First-principles data

| crystal | symmetry | system | measured | theory | remark | result |
|---|---|---|---|---|---|---|
| cubic gallium monoarsenide | - | As(Ga)[0], 54 atoms per supercell | - | r2SCAN+rVV10 | doubtful | total magnetic moment per cell 0.250 μB; maximum site-projected spin moment 0.027 μB |
| Cd4HgTe6Zn | Pm, no. 6 | - | - | PBEsol | - | hole conductivity effective mass (directional harmonic mean) 0.098 m0; formation energy referenced to the Pm phases of Cd2HgTe3 and Cd2ZnTe3 2.355 meV atom⁻¹ |
| dicopper antimonide | - | (001) surface slab, ca. 12 Å thick, outermost antimony exchanged for germanium | - | rev-vdW-DF2 | - | mean density of states in a window of roughly ±0.2 eV centred on E_F 0.306 states/eV per atom |
| Hg3SeTe2 | P3m1, no. 156 | Hg(Te)[0] (site 2 of 2), 24 atoms per supercell | - | PBEsol | - | mean outward relaxation of the nearest neighbours around the defect 0.046 Å; maximum change in position of a host atom 0.324 Å |
| C2SiTi | P3m1, no. 156 | (11-20) slab, 8.0 Å thick | - | PBE | - | mean nearest-neighbor separation 1.899 Å; vertical distance between the film's topmost and bottommost nuclei 6.718 Å; minimum nearest-neighbour distance 1.790 Å |
| GeSi2N4 | Pm | Sb substituting for Ge (site 1 of 2), 1 in 4 | - | PBE | - | theoretical widest band gap in the vicinity of the Fermi level 1.944 eV; theoretical energy gap between occupied and unoccupied states 0.000 eV |
| AsB3BiSb | P3m1, no. 156 | (11-20) slab, 3.7 Å thick | - | PBE | - | CBM depth below vacuum 3.8 eV |
| In3Al5N8 | Pm | neutral N vacancy (site 6 of 8), 32-atom cell | - | r²SCAN | doubtful: the moment doesn't fit the electron count, so bands are partly filled on this k-mesh | total magnetic moment per cell 0.501 μB; maximum site-projected spin moment 0.018 μB |
| BaNi2As2 | C2/m | - | - | PBEsol | - | minimum nearest-neighbour distance 2.319 Å |
| TaSnTe4 | P2/m | sheet, 1 layer | - | r²SCAN | - | E_vac − E_F 5.2 eV |
| A15 niobium-three-tin | - | - | - | PBEsol | doubtful | mean density of states in a window of roughly ±0.4 eV centred on E_F 1.077 states/eV per atom |
| Al2GaSb3 | Imm2, no. 44 | (010) slab, 6.6 Å thick | - | HSE06@PBE | - | theoretical direct gap E_g,dir 0.955 eV |
| tellurium(IV) oxide | - | (001) surface slab, around 9 Å in thickness | - | HSE06@PBE | - | theoretical direct gap E_g,dir 3.880 eV |
| Al3As4Bi2Ga3 | Cm, no. 8 | Ga(As)[0] (site 2 of 2), 48 atoms per supercell | - | r2SCAN+rVV10 | - | theoretical widest band gap in the vicinity of the Fermi level 0.358 eV; theoretical energy gap between occupied and unoccupied states 0.000 eV |
| β-wolfram | - | (001) slab, 5.7 Å thick | W (Im-3m): mean surface energy 2.8 J/m² (solid-vapor surface) | PBE | doubtful: it includes the strain energy of another functional's geometry | E_surf 3.6 J/m^2 |
| CdSe3Zn2 | P6_3mc, no. 186 | (10-10) slab, 10.6 Å thick | - | HSE06@PBE | - | theoretical band-gap energy 2.2 eV |
| CrGeTe2 | Pnnm, no. 58 | - | - | PET-OMat-S (machine-learned potential) | - | K_0 47 GPa |
| HfZrS4 | P21/m | (010) surface, 3.8 Å film | - | PBEsol | - | E_surf 0.5 J/m^2 |
| AlHf | - | (11-20) surface slab, ca. 8 Å thick, outermost aluminum exchanged for lutetium | - | PBE | doubtful | mean density of states in a window of roughly ±0.2 eV centred on E_F 1.020 states/eV per atom |
| Al2PAs | P-4m2 | N substituting for P, 1 in 8 | - | LAK | doubtful: it includes the strain energy of another functional's geometry | energy of substitution 0.3 eV |
| LiMnAsO4 | Pnma | - | - | r²SCAN | not the ground state | maximum site-projected spin moment 4.202 μB |
| AsGaIn3PSb2 | Pmm2, no. 25 | - | - | PET-OMAD-S (machine-learned potential) | - | K_0 50 GPa |
| MoN2Nb | P-6m2, no. 187 | (11-20) slab, 8.8 Å thick | - | PET-OMat-S (machine-learned potential) | - | E_surf 1.4 J/m^2 |
| WMoSe2S2 | P3m1 | Br substituting for S (site 2 of 4), 1 in 12 | - | r²SCAN | - | theoretical energy gap between occupied and unoccupied states 0.000 eV |